First-principles data

At the r2SCAN+U level, BaGd2CuO5 (space group Pnma) shows a net magnetic moment μ of 0.0 Bohr magnetons per atom.
According to r2SCAN+rVV10, C6H8KN5O2 (space group C2/c) has a mean Bader basin volume V_Bader of K of 20.0 Å3, a mean Bader basin volume V_Bader of C of 9.9 Å3, a mean Bader basin volume V_Bader of O of 20.8 Å3, a mean Bader basin volume V_Bader of N of 14.5 Å3 and a mean Bader basin volume V_Bader of H of 4.5 Å3.
At the r²SCAN level, melilite-type Sr2ZnGe2OS6 shows a splitting of the top two valence bands of 0.00 eV.
According to r²SCAN, SrLaPt2Zn2 (space group P-3m1) has a Pt–Zn nearest-neighbor distance of 2.55 angstrom, a La–Pt nearest-neighbor distance of 3.15 angstrom and a Sr–Zn nearest-neighbor distance of 3.30 angstrom.
According to r2SCAN+U, GdCrRuO6 (space group Cc) has a mean Bader effective charge QB of Gd of 2.28 e, a mean Bader effective charge QB of Cr of 2.08 e, a mean Bader effective charge QB of Ru of 2.14 e and a mean Bader effective charge QB of O of -1.08 e.
According to r2SCAN+rVV10, C9H18N4O5 (space group P21) has a density of states effective mass for electrons of 5.8 m0, an effective density of states at the conduction band edge at 300 K of 3.5e+20 per cm³, an energy distance from the lowest conduction band to the next of 0.00 eV, a hole effective mass of 2.8 m0, an effective hole mass for density of states calculations of 6.4 m0 and a valence-band effective DOS at 300 K of 4e+20 per cm³.
At the r2SCAN+U level, CaInPuCl6 (space group P-31c) shows an opposite-spin valence band edge below the VBM of 0.28 eV and an opposite-spin conduction band edge above the CBM of 1.65 eV.
At the HSE level, GeIrS (space group P21/c) shows a calculated smallest direct band-gap energy Eg,dir of 1.80 eV, a calculated electronic band gap Eg with SOC included of 1.49 eV and a calculated SOC-corrected minimum direct gap of 1.65 eV.
At the r2SCAN+rVV10 level, C16H24Cl6N2Pt (space group P-1) shows a mean Bader effective charge QB of N of -1.35 e, a mean Bader effective charge QB of H of 0.11 e, a mean Bader effective charge QB of Pt of 1.10 e, a mean Bader effective charge QB of C of 0.11 e and a mean Bader effective charge QB of Cl of -0.46 e.
According to r²SCAN, Bi2CrS4 (space group C2/m) has a N(EF) of 0.077 per eV per atom.
At the r²SCAN level, K2Al2As2O7 (space group P-3m1) shows an E_hull of 0.0 meV/atom, an energy of cohesion of 4.99 eV/atom and a density ρ of 3.09 g/cm^3.
At the r²SCAN level, BaSn3 (space group R-3m) shows a Ba 5p orbital occupancy per atom of 6.0, a band center ε_5p − EF of occupied Ba states of -13.94 eV, a Sn 5s orbital occupancy per atom of 1.7, a band center ε_5s − EF of occupied Sn states of -6.85 eV, a Sn 5p orbital occupancy per atom of 2.7 and a band center ε_5p − EF of occupied Sn states of -2.58 eV.